DFT results

Within r²SCAN, a vacancy of Ge next to a vacancy of Ge in zinc-blende SiGe [F-43m] (an ordered alloy) (remark: v_Ge–v_Ge(0) can rearrange into a lower defect; v_Ge–v_Ge(-1) can rearrange into a lower defect) is found to have a transition level above valence band (0/-1) of 0.22 eV.

Within r²SCAN+U, a substitutionally disordered alloy of LaSc0.5Ti0.5O3 [Pnma, #62] is found to have a formation energy of -3.7 eV per atom.

Within r²SCAN with HSE06 band edges, Mn in an interstitial position (Mn_i) in monoclinic hafnia (remark: further charges may be stable) is found to have an emission width at 300 K (electron capture at charge +3) of 0.66 eV.

A dilute In dopant in platinum telluride PtTe [R-3m, #166] was studied in r²SCAN+rVV10 (remark: it replaces Te), where its heat of solution at saturation equals 1.19 eV and its change of volume equals -1.3 Å³ per solute atom.

Within r²SCAN, the niobium dioxide (101) surface [I41/a, #88] (outermost layer 2 O, subsurface 2 O and Nb, from the bulk band edges) is found to have an electron affinity of 4.0 eV.

The (100) face of lanthanum copper oxide La5Cu5O13 [P4/m, #83] (outermost layer half a plane of La, subsurface CuO) was studied in r²SCAN, where its surface energy equals 1.2 J/m².

A pair made of a La-site vacancy and a Mg-for-Al substitution (V_La–Mg_Al) in rhombohedral perovskite LAO was studied in HSE06 (remark: the host may rearrange around Mg_Al–v_La(+1); a lower state of Mg_Al–v_La(+1) may be missing), where its net spin moment (charge +1) equals 1 μB.

Within r²SCAN, the (101) face of barium platinum germanide BaPtGe3 [I4mm, #107] (outermost layer Ba, subsurface Ge and Pt and, on the other side, outermost layer Ge, subsurface Ge and Pt) is found to have a mean surface energy of 0.92 J/m² and a mean tensile surface stress averaged over directions of 1.4 N/m.

Within HSE06, the Al self-interstitial (Al_i) in barium aluminum oxide BaAl4O7 [Pnma, #62] (remark: further charges may be stable) is found to have a transition level above valence band (+3/+2) of 3.80 eV, a transition level below conduction band (+3/+2) of 2.23 eV, a transition level above valence band (+2/+1) of 4.22 eV, a transition level below conduction band (+2/+1) of 1.81 eV, a transition level above valence band (+1/0) of 6.00 eV and a transition level below conduction band (+1/0) of 0.04 eV.

Within r²SCAN with HSE06 band edges, a Pm-for-Cu substitution (Pm_Cu) in wurtzite-stannite CZGS (in the growth that favours it most) (remark: further charges may be stable) is found to have a formation energy with Fermi level in mid gap of 3.53 eV.

The (100) face of vanadium iron germanide V2FeGe [Ama2, #40] (outermost layer half a plane of V, subsurface VFeGe) was studied in r²SCAN, where its moment within spheres of topmost atoms (Fe) equals 2.25 μB.

F on O's site in LaAsO4 [I41/a] was studied in r²SCAN with HSE06 band edges, where its transition level above valence band (+1/-1) equals 3.42 eV and its transition level below conduction band (+1/-1) equals 2.85 eV.

the Sr2LaCu2GaO7 (310) surface [Ima2, #46] (outermost layer Ga, subsurface O and, on the other side, outermost layer Cu, subsurface Cu and Sr) was studied in r²SCAN, where its mean surface energy equals 1.17 J/m² and its mean tensile surface stress averaged over directions equals 0.1 N/m.

Within HSE06, a Ge-for-As substitution (Ge_As) in B3 aluminum arsenide is found to have a zero phonon line (electron capture at charge 0) of 1.58 eV, a relaxation energy (electron capture at charge 0) of 0.33 eV, a mean phonon energy (electron capture at charge 0) of 40 meV, a lower bound on the Huang Rhys factor (electron capture at charge 0) of 8.5, a classical barrier to nonradiative capture (electron capture at charge 0) of 1.15 eV and an emission peak if radiative (electron capture at charge 0) of 1.24 eV.

The (40-1) face of zirconium telluride Zr3Te4 [C2/m, #12] (outermost layer Te, subsurface Zr, Te and Zr) was studied in r²SCAN+rVV10, where its work function equals 4.4 eV.

An In-for-Ga substitution (In_Ga) in ZB gallium(III) arsenide was studied in HSE06, where its net spin moment (charge 0) equals 0 μB.